Simulation summary

Task: estimate the LC-ωPBE-D3(BJ)/SMD//B3LYP-D4 result for the aqueous cleavage of the Ge-Si bond of Ge(SiH3)(OH)2-SiH3 (a cluster model of SiGe) by F⁻ (4 further explicit waters, etchant at 1 mol/L, associative path) (remark: this method missed its lab check).
Answer: ΔG of the reactant complex vs. separated reactants (25 °C) 22.5 kJ/mol, ΔG_TS1 relative to the sum of the isolated reactants (Ge–F bond making, T = 25 °C) 39.1 kJ/mol, ΔG for forming the first intermediate, an adduct, from the separate reactants at 25 °C 34.9 kJ/mol, ΔG_TS2 relative to the free reactants (Ge-Si breaking, T = 25 °C) 137.4 kJ/mol, free energy of intermediate 2, with the bond cleaved and a new group on the centre, relative to the isolated reactants at 25 °C 132.5 kJ/mol and free energy of the third transition state (2 hydrogen transfers) relative to the isolated reactants at 25 °C 144.5 kJ/mol

Q: What does PBE0-D3(BJ)/SMD//B3LYP-D4 give for the Ge(SiH3)2(OH)-GeH3/HF2⁻ etch reaction (SiGe cluster model, Ge-Ge bond breaking, aqueous) (1 M etchant, +3 explicit H2O, direct reaction, no adduct formed) (remark: this method missed its lab check)?
A: The ΔG of the reactant complex vs. separated reactants (25 °C) is 20.3 kJ/mol, the free energy of TS1 (forming Ge-F, breaking Ge-Ge) relative to isolated reactants at 25 °C is 129.1 kJ/mol, the Gibbs energy of the first intermediate relative to the separated reactants (with the bond broken and a new group on the center, 25 °C) is 119.6 kJ/mol, the Gibbs free energy change from the free reactants to the second transition state (formation of the Ge–F bond and 2 hydrogen transfers) at 25 °C is 143.1 kJ/mol, the free energy of intermediate 2, with the bond cleaved and a new group on the centre, relative to the isolated reactants at 25 °C is 135.7 kJ/mol and the ΔG_PC relative to isolated reactants (T = 25 °C) is 34.6 kJ/mol.

Task: estimate the PBE0-D3(BJ)/SMD//B3LYP-D4 result for the aqueous cleavage of the Si-O bond of Si(OH)3-OGa(OH)2(H2O) (a cluster model of a silicate of Ga) by water (helped by H3PO4) (3 further explicit waters, etchant at 1 mol/L, associative path) (remark: this method missed its lab check; includes the metal's uptake of water; the metal may hold too few waters; forms with a further bridge, which can be much lower, were left out).
Answer: ΔG of the reactant complex vs. separated reactants (25 °C) -32.9 kJ/mol, ΔG for forming the first intermediate, an adduct, from the separate reactants at 25 °C 35.6 kJ/mol, ΔG(TS2, 2 H transfers) vs. separated reactants at 25 °C 39.7 kJ/mol, Gibbs energy ΔG of the 2nd intermediate (addition complex) relative to the infinitely separated reactants at 25 °C 46.3 kJ/mol, free energy of the third transition state (2 hydrogen transfers) relative to the isolated reactants at 25 °C 49.8 kJ/mol and Gibbs free energy of the third intermediate (adduct) relative to the separated reactants at 25 °C 39.5 kJ/mol

Task: estimate the PBE0-D3(BJ)/SMD//B3LYP-D4 result for the H3PO4-facilitated reaction of water with Si(SiH3)2(OH)-SiH3 (a silicon cluster model) that breaks the Si–Si bond in aqueous solution (1 M etchant, +3 explicit H2O, direct reaction, no adduct formed) (remark: this method missed its lab check; a structure keeps a stray imaginary mode).
Answer: ΔG of the reactant complex vs. separated reactants (25 °C) 7.1 kJ/mol

Q: What does ωB97M-V/C-PCM//B3LYP-D4 give for the aqueous cleavage of the Ge-O bond of Ge(GeH3)3-OH (a cluster model of germanium) by HF with H3O⁺ (3 further explicit waters, etchant at 1 mol/L, its parts already together, associative path) (remark: this method missed its lab check)?
A: The ΔG of the reactant complex vs. separated reactants (25 °C) is 20.8 kJ/mol, the first transition-state free energy with respect to infinitely separated reactants (germanium–fluorine bond formation and hydrogen transfer, 25 °C) is 14.5 kJ/mol, the Gibbs energy of the addition intermediate at 25 °C measured from the isolated reactants is 9.3 kJ/mol, the G(TS2) − G(separated reactants) for Ge–O bond breaking with H transfer at 25 °C is 6.4 kJ/mol and the ΔG_PC relative to isolated reactants (T = 25 °C) is 9.2 kJ/mol.

Task: estimate the r²SCAN-D4/SMD//B3LYP-D4 result for the aqueous oxidation of the Si-Si bond of Si(SiH3)(OH)F-SiH3 (a cluster model of silicon) by peracetic acid (3 further explicit waters, etchant at 1 mol/L, multistep oxidation) (remark: this method missed its lab check).
Answer: ΔG of the reactant complex vs. separated reactants (25 °C) 14.9 kJ/mol, first transition-state free energy with respect to infinitely separated reactants (silicon–oxygen bond formation and hydrogen transfer, 25 °C) 33.7 kJ/mol, Gibbs energy of the addition intermediate at 25 °C measured from the isolated reactants 30.6 kJ/mol, ΔG(TS2) vs. separated reactants (Si–O forming, Si–Si and O–O breaking, 25 °C) 22.5 kJ/mol and ΔG_PC relative to isolated reactants (T = 25 °C) -522.0 kJ/mol

Task: estimate the DLPNO-CCSD(T)/CBS//B3LYP-D4 plus ωB97M-V/SMD solvation result for the aqueous cleavage of the Si-O bond of SiF3-OSiH3 (a cluster model of SiO2) by acid hydrolysis with H3O⁺ (3 further explicit waters, etchant at 1 mol/L, associative path) (remark: this method missed its lab check; probably too high, as the hydronium must stay beside the bond).
Answer: ΔG of the reactant complex vs. separated reactants (25 °C) 38.8 kJ/mol, first transition-state free energy with respect to infinitely separated reactants (silicon–oxygen bond formation and hydrogen transfer, 25 °C) 67.0 kJ/mol, ΔG for forming the first intermediate, an adduct, from the separate reactants at 25 °C 58.5 kJ/mol, Gibbs free energy of the second transition state (H transfer) relative to the separated reactants at 25 °C 80.5 kJ/mol, Gibbs energy ΔG of the 2nd intermediate (addition complex) relative to the infinitely separated reactants at 25 °C 71.4 kJ/mol and free energy of the H-transfer transition state TS3 relative to the isolated reactants at 25 °C 72.3 kJ/mol

Task: estimate the LC-ωPBE-D3(BJ)/SMD//B3LYP-D4 result for the aqueous cleavage of the Si-Si bond of SiH3-SiH3 (a cluster model of silicon) by water (in neat water with 3 additional explicit waters, direct route without adduct formation) (remark: this method missed its lab check).
Answer: ΔG of the reactant complex vs. separated reactants (25 °C) 17.5 kJ/mol, Gibbs energy of the first transition state relative to the separated reactants (Si-O forms, Si-Si breaks and 2 H transfers, 25 °C) 141.9 kJ/mol, Gibbs free energy change from the separated reactants to the bond-cleaved intermediate bearing a new group on the central atom at 25 °C 121.9 kJ/mol and ΔG_PC relative to isolated reactants (T = 25 °C) -46.2 kJ/mol